Simulation summary

1. monoclinic ZrSnS2Se2 (Cm), neutral antisite S on the Sn sublattice, 24-atom simulation cell, with respect to the elemental phases: GGA-PBEsol energy of formation 2.1 eV
2. Ga2AlP3 (P3m1), neutral Ga-on-P antisite (site 1 of 6), 36-atom cell, from the pure elements: DFT-LDA (remark: doubtful: it includes the strain energy of another functional's geometry) energy of formation 2.5 eV
3. monoclinic HfSn3S5Se3 (Pm), neutral Se-site vacancy (next to 1 Hf and 2 Sn), 36-atom simulation cell, with respect to the elemental phases: r2SCAN+D3(BJ)-ATM (remark: doubtful: it includes the strain energy of another functional's geometry) energy of formation 2.1 eV
4. tetragonal La2Zn5Al3 (P-4m2), neutral Al-site vacancy (5-fold site), 30-atom simulation cell, with respect to the elemental phases: r2SCAN+SOC (remark: doubtful: it includes the strain energy of another functional's geometry) energy of formation 1.4 eV
5. monoclinic Sc2Ta3C4 (C2/m), neutral Ta-site vacancy (5-fold site), 27-atom simulation cell, with respect to the elemental phases: PET-MAD-S 1.6 (machine-learned potential) energy of formation 5.6 eV
6. rhombohedral Ir2CuAl4 (R-3m), neutral Cu-site vacancy, 49-atom simulation cell, with respect to the elemental phases: HSE (remark: doubtful: it includes the strain energy of another functional's geometry) energy of formation 0.9 eV
7. triclinic Ru2Cu3Al10 (P-1), neutral Al-site vacancy (site 1 of 5), 30-atom simulation cell, with respect to the elemental phases: PET-OMat-S (machine-learned potential) energy of formation 2.4 eV
8. tetragonal Ta3Mo2 (I4/mmm), neutral Mo-site vacancy, 25-atom simulation cell, Mo-rich chemical potentials: r²SCAN energy of formation 3.3 eV
9. monoclinic CsKO (C2/m), neutral K-site vacancy, 36-atom simulation cell, with respect to the elemental phases: MACE-MPA-0 (machine-learned potential) energy of formation 1.7 eV
10. monoclinic Zn2SSe (Cm), neutral Se-site vacancy (site 2 of 4), 32-atom simulation cell, with respect to the elemental phases: GGA-PBEsol (remark: doubtful: it relaxed to a cell whose proportions differ from the given one's by over 8%) energy of formation 3.5 eV
11. tetragonal NbW5Mo2 (I4/mmm), neutral antisite Mo on the Nb sublattice, 32-atom simulation cell, with respect to the elemental phases: MACE-MPA-0 (machine-learned potential) energy of formation 0.2 eV
12. MgZrTiO5 (Cm), neutral Ti-on-Zr antisite (site 1 of 2), 48-atom cell, from the pure elements: DFT-LDA (remark: doubtful: it includes the strain energy of another functional's geometry) energy of formation 1.0 eV
13. triclinic Pb4Sn3Te7 (P-1), neutral Te-site vacancy (next to 2 Pb and 4 Sn), 28-atom simulation cell, with respect to the elemental phases: GGA-PBEsol energy of formation 2.1 eV
14. Sr2AgAuO4 (C2/m), neutral Ag-on-Sr antisite, 24-atom cell, from the pure elements: SevenNet-l3i5 (machine-learned potential) energy of formation 5.7 eV
15. tetragonal Hf2ZrTiO8 (P-42m), neutral Hf self-interstitial, 24-atom simulation cell, with respect to the elemental phases: HSE (remark: doubtful: it includes the strain energy of another functional's geometry) energy of formation 3.1 eV
16. monoclinic HfGe2SiO8 (C2/m), neutral antisite Hf on the Ge sublattice, 24-atom simulation cell, with respect to the elemental phases: GGA-PBEsol energy of formation -4.5 eV